We ran optB88-vdW//rev-vdW-DF2 on the reaction Rh(acac)(cod)* → Rh(cyclo[CH2CH2CHCHCH2CHCHCH])(acac)* + H* on Rh(111) precovered with 5.7 NH per nm² (1.57 nm² cell, acac: acetylacetonate, cod: 1,5-cyclooctadiene) (remark: the same calculation in rev-vdW-DF2 missed its lab check on clean surfaces' barriers) and found that its forward activation barrier from the adsorbed reactant is 1.94 eV and its apparent activation barrier, referenced to the gas-phase reactant is 0.35 eV.

When Ga-substituted anatase TiO2 with 4 Ga on the Ti sublattice and 2 vacancies on the O sublattice per 8 f.u. (lowest arrangement found, stress-free, space group P1) is calculated with r2SCAN+rVV10 (remark: not checked against measurements; the anatase cell is probably only metastable; the anatase cell is partly reconstructed), the average Ti bond length is 1.922 Å, the Ti-site ECoN is 5.1, the average Ga bond length is 1.883 Å and the Ga-site ECoN is 4.5.

When the reaction SiH3Cl* → SiH3* + Cl* on Si-terminated NbSi2(10-12) is calculated with r2SCAN+rVV10//rev-vdW-DF2 (remark: not checked against measurements), the reaction energy with each species adsorbed separately is -0.70 eV.

We ran scalar-relativistic r2SCAN on the isolated neutral P–I diatomic system (lowest electronic state found, head-on collision, by centre-of-mass energy) (remark: not checked against measurements) and found that its closest-approach distance at 1 eV is 1.871 Å, its closest-approach distance at 3 eV is 1.791 Å, its closest-approach distance at 10 eV is 1.625 Å, its closest-approach distance at 30 eV is 1.403 Å, its closest-approach distance at 100 eV is 1.097 Å and its closest-approach distance at 300 eV is 0.821 Å.